First-principles data

| compound | case | method | remark | Bader charge on Zn at the site of attack [e] | partial charge (Bader) on the leaving O [e] |
|---|---|---|---|---|---|
| Zn2SiO4 in the amorphous state | reaction Zn-O + CH3OH → Zn-OCH3 + H-O of one molecule with one Zn-O bond, at one 1.94 Å bond picked for a low transition state, with the attacked Zn bonded to 4 O, and the leaving O to 1 Si and 2 Zn at angles of 91° and 164° to the bond, before the molecule comes | r²SCAN+rVV10 | a learned potential made the glass | 1.38 | -1.50 |